Calculated properties

Within DFT (r2SCAN), ordered Zr₀.₅Ti₀.₅V₅ (C2/m) is found to have an average distance from Ti to its 14 nearest neighbors of 2.861 Å and an average distance from Zr to its 14 nearest neighbors of 2.885 Å.